Calculated properties

Ni2MnFe (P-6m2), 1 + 1 superlattice by SevenNet-l3i5 (machine-learned potential) => bulk modulus 183 GPa
TaVNb2N4 (Pmm2), 1 + 1 superlattice by PET-OMat-S (machine-learned potential) => bulk modulus 324 GPa
ScAlIn2N4 (P2/m), 1 + 1 superlattice by GGA-PBE => bulk modulus 186 GPa
CsCl-type KCl by r2SCAN+D3(BJ) => bulk modulus 25 GPa [experiment: bulk modulus = 22.2 GPa (CsCl structure, high-pressure phase, equation-of-state fit extrapolated to zero pressure, high-pressure X-ray diffraction)]
HfTiC2 (P4/mmm) by PET-MAD-S 1.6 (machine-learned potential) => bulk modulus 222 GPa
Mg2ZnCdTe4 (P-4m2), 1 + 1 superlattice by GGA-PBEsol => bulk modulus 41 GPa
MgCdGe2As4 (P222_1), 2 + 2 superlattice by MACE-MPA-0 (machine-learned potential) => bulk modulus 55 GPa
Hg2PbGeO6 (R-3), 1 + 1 superlattice by MACE-MPA-0 (machine-learned potential) => bulk modulus 142 GPa
AlGaP2 (P-4m2), 2 + 2 superlattice by GFN1-xTB (tight binding) => bulk modulus 70 GPa
KNaTaNbO6 (R3), 1 + 1 superlattice by SevenNet-l3i5 (machine-learned potential) => bulk modulus 137 GPa
IrPtCo2Si4 (Pm), 1 + 1 superlattice by MACE-MPA-0 (machine-learned potential) => bulk modulus 186 GPa
Mg4SiGe (P4/nmm), 2 + 2 superlattice by GGA-PBEsol => bulk modulus 55 GPa